Computed values

## HfZr2CN2 (I4mm)
SevenNet-0 (machine-learned potential) results
G_Hill: 116.6 GPa
Young's modulus E in the Hill approximation: 301.4 GPa
c11: 388.6 GPa
c12: 200.3 GPa
c13: 130.8 GPa
c33: 478.3 GPa

## Mn4Pt5Ni7 (Cmm2)
r²SCAN results
density of states within about 0.4 eV of the Fermi energy: 0.621 states/eV per atom
spin polarization ratio near the Fermi energy: -19.76 %
largest atomic spin magnetic moment: 3.804 Bohr magnetons

## Si5C (Imm2, #44), (100)-oriented surface, slab thickness = 5.3 Å
WC results
WF: 5.01 eV

## chalcopyrite CuGaSe2 (I-42d), (110) surface, 7.8 Å film
PBE+D3(BJ) results
remark: doubtful: it includes the strain energy of another functional's geometry
surface energy σ: 0.59 J m-2

## NaAgSc2Te2Se2 (P4/mmm), Ni substituting for Ag, 1 in 4
r²SCAN results
remark: doubtful: it includes the strain energy of another functional's geometry
substitution energy: -0.08 eV

## MnP-type palladium monosilicide, point defect Ga_Si, 25% Ga doping
PBEsol+SOC results
density of states within about 0.4 eV of the Fermi energy: 0.245 states/eV per atom

## Ce2ZrO6 (P-3m1, #164), (10-10)-oriented surface, slab thickness = 6.6 Å
SevenNet-l3i5 (machine-learned potential) results
surface energy σ: 1.03 J m-2

## HfTiAs2Br2 (Pm, #6)
PBE+D3(BJ) results
unit-cell parameter a: 6.135 Å
b lattice parameter: 3.650 Å
unit cell dimension c: 6.321 Å
crystal density: 6.289 g/cm³
nearest-neighbor distance averaged over all atoms: 2.588 Å
lattice parameter β (conventional cell): 90.00 deg

## GaAl5P2As4 (Cm, #8), (010)-oriented surface, slab thickness = 18.0 Å
HSE06@PBE results
electron affinity (EA): 4.05 eV

## In3Ga3S2Se4 (Cm, #8), 2D sheet, 1-layer
SevenNet-l3i5+D3(BJ) (machine-learned potential) results
cleavage energy E_cl: 0.27 J m-2

## PbCd2SeTe2 (Cm, #8)
LDA results
remark: doubtful: it includes the strain energy of another functional's geometry
formation energy per atom: -0.32 eV/atom

## Mg (magnesium), (10-11) thin film, approximately 11 Å thick, with Cd on the outermost Mg sites
GGA-PBE results
nearest-neighbor distance averaged over all atoms: 3.097 Å
separation of the outermost nuclei along the surface normal: 8.908 Å
distance from a substituent to the closest unsubstituted atom of the slab: 3.065 Å